Calculated properties

Crystal; Case; Theory; Remark; C_Q (e²qQ/h) of ¹¹⁵In [MHz]
melt-quenched amorphous InGaZnO4 (quench rate 270 K/ps); "In atom (bonded to 5 O; 3.80 Å from the defect) at an O vacancy holding one H (charge -1; as H on metal; the missing O was bonded to 1 In, 1 Ga and 2 Zn; nearest metals Ga at 1.9 Å, In at 2.2 Å, Zn at 2.2 Å, Zn at 2.7 Å and Zn at 3.6 Å)"; LAK on r2SCAN geometries; "such values missed their lab check, which had only other elements; a learned potential made the glass; it may ionize in a larger cell; metals trap two of the electrons, and in HSE06 such forms are almost never as stable as charge +1"; 162